| Crystal | Space group | Method | Result |
|---|---|---|---|
| LaSi2NbO8 | No. 119 | r2SCAN | G_VRH 69.32 GPa; isotropic Young's modulus in the Voigt–Reuss–Hill (VRH) scheme 185.2 GPa; stiffness matrix element C11 341.3 GPa; stiffness matrix element C12 51.21 GPa; stiffness matrix element C13 126.0 GPa |
| BiZn2ScO6 | No. 146 | SevenNet-0 (machine-learned potential) | G_VRH 48.55 GPa; isotropic Young's modulus in the Voigt–Reuss–Hill (VRH) scheme 131.2 GPa; stiffness matrix element C11 235.7 GPa; stiffness matrix element C12 130.9 GPa; stiffness matrix element C13 103.0 GPa; stiffness matrix element C33 194.8 GPa |
| CdK4AsP | No. 160 | PET-OMAD-S (machine-learned potential) | G_VRH 7.58 GPa; isotropic Young's modulus in the Voigt–Reuss–Hill (VRH) scheme 19.61 GPa; maximum zone-centre vibrational frequency of the computational cell 333.4 cm-1; mixing energy relative to K4CdAs2 and K4CdP2 in the R-3m structure 0.924 meV/atom; VRH Poisson's ratio 0.294; longitudinal wave velocity of the polycrystalline aggregate 3.252 km s⁻¹ |
| Zn2Li2RbCsS4 | No. 5 | PET-OMat-S (machine-learned potential) | G_VRH 10.51 GPa; isotropic Young's modulus in the Voigt–Reuss–Hill (VRH) scheme 28.48 GPa; maximum zone-centre vibrational frequency of the computational cell 331.3 cm-1; VRH Poisson's ratio 0.354; longitudinal wave velocity of the polycrystalline aggregate 3.665 km s⁻¹; S-wave velocity of the polycrystalline material 1.741 km s⁻¹ |